Simulation summary

Formula	System	Theory	Remark	Result
the 180° domain wall on (11-20) in wurtzite AlN	the armchair inversion boundary, at +2% biaxial strain across the polar axis	DFT (r2SCAN)	not checked against measurements	domain wall energy per unit area 256.8 mJ/m²; energy barrier for domain-wall motion by one step, per unit area 249.4 mJ/m²; polarization jump across the domain wall 251.0 μC cm⁻²
aqueous etch step in which acetic acid breaks the W-O bond of the WO3 model cluster WO2(OH)-OWO2OH	extra explicit waters: 3, etchant: 1 M, path: new group binds to the metal first	ωB97M-V/C-PCM//B3LYP-D4	this method missed its lab check; no saddle was found, so a constrained structure stands in for it; includes the metal's uptake of water; the metal may hold too few waters; forms with a further bridge, which can be much lower, were left out	Gibbs energy ΔG of the W–O bond-breaking transition state TS3 at 25 °C referenced to infinitely separated reactants 7.2 kJ/mol
low-density a-InGaZnO4 (ρ = 5.24 g/cm³)	O atom (neighbours Zn at 2.04 Å (which has 4 O), In at 2.08 Å (5 O), In at 2.14 Å (5 O), In at 2.16 Å (6 O)), defect-free quenched configuration #4, spectral broadening 1 eV, measured ZnO peak used as the energy calibration standard	r2SCAN with a full core hole	such values missed their lab check; a learned potential made the glass	photon energy at which the O K-edge absorption cross section first reaches 0.25 Mb 531.76 eV; E_centroid (O K-edge XAS, 528–548 eV) 538.54 eV; O K-edge XANES peak energy (peak 1 of 2) 533.7 eV; O K-edge photoabsorption peak location (no. 2 of 2) 539.4 eV
atomic H on the Si-terminated MnP-type RhSi(011) surface	axes b < a < c, 1.3 H atoms/nm², most stable site	rev-vdW-DF2	-	largest host-lattice atomic displacement u_max 0.12 Å; strain energy in the host matrix 0.12 eV
Σ3 (110) twist grain boundary in fcc Ag	-	DFT (r2SCAN)	this method missed its lab check; a lower structure may exist	specific grain boundary energy 0.451 J/m²; interface excess volume per area 0.37 Å
NH3 adsorbed on Si(111)-(1×1)-F with monolayer F termination of the top Si atoms	undissociated, 0.87 molecules/nm²	HSE06-D3//r2SCAN+rVV10	not checked against measurements; an idealized termination	adsorbate binding energy Eb (more negative = stronger binding) -0.35 eV
interstitial H in non-crystalline Ga-Zn oxide of metal ratio Ga:Zn = 1:2	156-atom cell, configuration 7, Fermi energy at the conduction band edge, ½H2 reference	DFT (r2SCAN)	a learned potential made the glass; not checked against measurements; includes a lasting rearrangement of the glass	formation energy of a hydroxyl with two nearby trapped electrons at the most stable site in charge state -1 0.25 eV
electron-induced dipolar dissociation of gaseous CFBr2I into Br⁻ and CFBrI⁺	-	CCSD(T)//ωB97X-D3(BJ)	not checked against measurements	Eth (thermochemical, 0 K) 7.02 eV